Computed values

Compound & Symmetry & Functional & Magnetization M [Bohr magnetons per atom] \\
\hline
trigonal K2PbF6 & #159 & r²SCAN & 0.0 \\
orthorhombic KSnAs & #31 & r²SCAN & 0.0 \\
rhombohedral CsZn4Sb3 & #167 & r²SCAN & 0.0 \\
double perovskite Ba2LuNbO6 & - & HSE & 0.0 \\
BiInS3 & R3m & rev-vdW-DF2 & 0.0 \\
orthorhombic HfPtGe & #62 & r2SCAN+D4 & 0.0 \\
tetragonal CsAgHg3O4 & #113 & r²SCAN & 0.0 \\
hexagonal Ba4OCl6 & #186 & r2SCAN+rVV10 & 0.0 \\
trigonal GaAlAs2 & #156 & r2SCAN+rVV10 & 0.0 \\
tetragonal Li2Mg2HgCd5 & #123 & r²SCAN & 0.0 \\
AgYS2 & R-3m & r²SCAN & 0.0 \\
B1 AlN & - & r²SCAN & 0.0 \\
FeB-type HfSi & - & r²SCAN & 0.0 \\
rhombohedral TcH & #166 & r²SCAN & 0.0 \\
Li2CeBr4Cl2 & C2/m & r²SCAN & 0.0 \\
cubic RbKBr2 & #225 & r2SCAN+rVV10 & 0.0 \\
trigonal Bi4CdSe7 & #164 & vdW-DF3-opt2 & 0.0 \\
Ta2Ni3P3 & Amm2 & GGA-PBEsol & 0.0 \\
orthorhombic MgZnSi2O6 & #61 & r²SCAN & 0.0 \\
trigonal Zr3O & #162 & r²SCAN & 0.0 \\
Cu2BeI4 & I-42m & r2SCAN+rVV10 & 0.0 \\
trigonal AlNH2 & #156 & r2SCAN+rVV10 & 0.0 \\
Na3H(OH)2 & Imm2 & r²SCAN & 0.0 \\
monoclinic Te4I3Cl & #6 & optB86b-vdW & 0.0 \\
orthorhombic RbAgHfTe3 & #63 & r2SCAN+rVV10 & 0.0 \\
LiNbTeO6 & P312 & vdW-DF-cx & 0.0 \\
monoclinic PbP2O6 & #5 & r²SCAN & 0.0 \\
monoclinic Li2Be2O3 & #12 & GGA-PBEsol & 0.0 \\
triclinic HgAlF4 & #2 & r²SCAN & 0.0 \\
orthorhombic Ca2ZnGa2 & #63 & r²SCAN & 0.0 \\
tetragonal Cs2PdI2Br4 & #139 & r2SCAN+rVV10 & 0.0 \\
Na3LuSi2O7 & P63/m & r²SCAN & 0.0 \\